DFT results

With DFT-r2SCAN, we obtain for an In atom (bonded to 5 O; 3.08 Å from the defect) at an O vacancy (charge 0; the missing O was bonded to 3 In; nearest metals In at 1.7 Å, In at 2.1 Å, In at 2.1 Å, In at 3.1 Å and In at 3.6 Å) in amorphous phase of In-Ga-Zn-O with 10:1:1 cation stoichiometry (remark: such values missed their lab check, which had only other elements; a learned potential made the glass; the sign means little, as η is near 1) a ¹¹⁵In quadrupolar coupling constant C_Q of -191 MHz and an EFG asymmetry parameter η of 0.97.
With LAK on r²SCAN geometries, we obtain for an In atom (bonded to 5 O at 2.06 to 2.36 Å) in amorphous InGaZnO₄ with a low mass density of 5.53 g cm⁻³ (pristine, quenched model 8) (remark: such values missed their lab check, which had only other elements; a learned potential made the glass) a ¹¹⁵In quadrupolar coupling constant C_Q of 463 MHz.
Calculations on an In atom (bonded to 5 O at 2.04 to 2.31 Å) in amorphous In-Ga-Zn oxide (In:Ga:Zn = 4:2:3) (defect-free, quenched sample 4) with HSE06 on r²SCAN geometries (remark: such values missed their lab check, which had only other elements; a learned potential made the glass) yield a ¹¹⁵In quadrupolar coupling constant C_Q of -249 MHz.
With HSE06 on r²SCAN geometries, we obtain for an In atom (bonded to 5 O at 2.10 to 2.25 Å) in amorphous phase of In-Ga-Zn-O with 5:1:6 cation stoichiometry (pristine, quenched model 2) (remark: such values missed their lab check, which had only other elements; a learned potential made the glass; the sign means little, as η is near 1) a ¹¹⁵In quadrupolar coupling constant C_Q of -231 MHz.
Calculations on an In atom (bonded to 5 O; 3.29 Å from the defect) at interstitial H (charge -1; as a hydroxyl; nearest metals In at 2.6 Å, Zn at 2.6 Å, In at 2.6 Å, In at 2.6 Å and Zn at 2.7 Å) in amorphous phase of In-Ga-Zn-O with 2:1:1 cation stoichiometry with LAK on r²SCAN geometries (remark: such values missed their lab check, which had only other elements; a learned potential made the glass; it may ionize in a larger cell; metals trap two of the electrons, and in HSE06 such forms are almost never as stable as charge +1; the sign means little, as η is near 1) yield a ¹¹⁵In quadrupolar coupling constant C_Q of -194 MHz.
Calculations on an In atom (bonded to 6 O; 3.20 Å from the defect) at interstitial H (charge -1; as H on metal; nearest metals Zn at 1.9 Å, In at 1.9 Å, In at 2.1 Å, In at 3.2 Å and In at 3.3 Å) in amorphous phase of In-Ga-Zn-O with 2:2:1 cation stoichiometry with DFT-r2SCAN (remark: such values missed their lab check, which had only other elements; a learned potential made the glass; usually not the lowest form at this charge) yield a ¹¹⁵In quadrupolar coupling constant C_Q of -116 MHz and an EFG asymmetry parameter η of 0.57.
With DFT-r2SCAN, we obtain for an In atom (bonded to 5 O; 3.08 Å from the defect) at an O vacancy holding one H (charge -1; as H on metal; the missing O was bonded to 3 Ga; nearest metals Ga at 1.5 Å, Ga at 1.6 Å, Ga at 2.1 Å, Ga at 2.7 Å and Ga at 3.4 Å) in amorphous phase of In-Ga-Zn-O with 1:4:1 cation stoichiometry (remark: such values missed their lab check, which had only other elements; a learned potential made the glass; metals trap two of the electrons, and in HSE06 such forms are almost never as stable as charge +1) a ¹¹⁵In quadrupolar coupling constant C_Q of 292 MHz and an EFG asymmetry parameter η of 0.35.
Calculations on an In atom (bonded to 6 O; 3.31 Å from the defect) at interstitial H (charge -1; as a hydroxyl; nearest metals Zn at 2.6 Å, Ga at 2.6 Å, In at 2.8 Å, Ga at 2.9 Å and Zn at 3.3 Å) in amorphous In-Ga-Zn oxide (In:Ga:Zn = 3:2:1) with LAK on r²SCAN geometries (remark: such values missed their lab check, which had only other elements; a learned potential made the glass; metals trap two of the electrons, and in HSE06 such forms are almost never as stable as charge +1; includes a lasting rearrangement of the glass) yield a ¹¹⁵In quadrupolar coupling constant C_Q of -386 MHz.
Calculations on an In atom (bonded to 5 O; to 4 O without the defect; 2.70 Å from the defect) at interstitial H (charge -1; as a hydroxyl; nearest metals Zn at 2.4 Å, Zn at 2.4 Å, Zn at 2.5 Å, In at 2.7 Å and In at 3.0 Å) in indium zinc oxide (amorphous, 1 In per 1 Zn) with DFT-r2SCAN (remark: such values missed their lab check, which had only other elements; a learned potential made the glass; it may ionize in a larger cell; metals trap two of the electrons, and in HSE06 such forms are almost never as stable as charge +1) yield a ¹¹⁵In quadrupolar coupling constant C_Q of 148 MHz and an EFG asymmetry parameter η of 0.63.
Calculations on an In atom (bonded to 5 O; 3.49 Å from the defect) at an O vacancy holding one H (charge +1; as H on metal; the missing O was bonded to 2 In, 1 Ga and 1 Zn; nearest metals In at 2.1 Å, Ga at 2.1 Å, In at 2.2 Å, Zn at 2.4 Å and Zn at 3.4 Å) in amorphous In-Ga-Zn oxide (In:Ga:Zn = 4:1:1) with LAK on r²SCAN geometries (remark: such values missed their lab check, which had only other elements; a learned potential made the glass) yield a ¹¹⁵In quadrupolar coupling constant C_Q of -188 MHz.
With LAK on r²SCAN geometries, we obtain for an In atom (bonded to 4 O; 3.92 Å from the defect) at interstitial H (charge +1; as a hydroxyl; nearest metals In at 2.7 Å, In at 2.7 Å, In at 2.7 Å, In at 2.8 Å and In at 2.9 Å) in In₂O₃ (amorphous) (remark: such values missed their lab check, which had only other elements; a learned potential made the glass) a ¹¹⁵In quadrupolar coupling constant C_Q of 96 MHz.
Calculations on an In atom (bonded to 5 O; to 6 O without the defect; 2.16 Å from the defect) at an O vacancy (charge 0; the missing O was bonded to 2 In and 2 Zn; nearest metals In at 2.0 Å, In at 2.2 Å, Zn at 2.6 Å, Zn at 3.1 Å and In at 3.7 Å) in amorphous phase of In-Ga-Zn-O with 2:1:2 cation stoichiometry with LAK on r²SCAN geometries (remark: such values missed their lab check, which had only other elements; a learned potential made the glass; it may ionize in a larger cell) yield a ¹¹⁵In quadrupolar coupling constant C_Q of 164 MHz.
With DFT-r2SCAN, we obtain for an In atom (bonded to 6 O; 2.96 Å from the defect) at an O vacancy holding two H (charge +2; as one H on metal and a hydroxyl; the missing O was bonded to 1 In and 2 Ga; nearest metals Ga at 1.7 Å, Ga at 2.2 Å, In at 2.4 Å, In at 3.2 Å and Ga at 3.4 Å) in indium gallium oxide (amorphous, 3 In per 1 Ga) (remark: such values missed their lab check, which had only other elements; a learned potential made the glass; includes a lasting rearrangement of the glass) a ¹¹⁵In quadrupolar coupling constant C_Q of 216 MHz and an EFG asymmetry parameter η of 0.31.
With DFT-r2SCAN, we obtain for an In atom (bonded to 6 O at 2.03 to 2.36 Å) in amorphous phase of In-Ga-Zn-O with 3:1:1 cation stoichiometry (pristine, quenched model 2) (remark: such values missed their lab check, which had only other elements; a learned potential made the glass) a ¹¹⁵In quadrupolar coupling constant C_Q of -343 MHz and an EFG asymmetry parameter η of 0.37.
Calculations on an In atom (bonded to 6 O at 2.12 to 2.39 Å) in amorphous In-Zn oxide (In:Zn = 5:1) (defect-free, quenched sample 2) with LAK on r²SCAN geometries (remark: such values missed their lab check, which had only other elements; a learned potential made the glass) yield a ¹¹⁵In quadrupolar coupling constant C_Q of 221 MHz.
With LAK on r²SCAN geometries, we obtain for an In atom (bonded to 6 O at 2.14 to 2.37 Å) in amorphous In-Ga-Zn oxide (In:Ga:Zn = 3:1:2) (defect-free, quenched sample 5) (remark: such values missed their lab check, which had only other elements; a learned potential made the glass; the sign means little, as η is near 1) a ¹¹⁵In quadrupolar coupling constant C_Q of -182 MHz.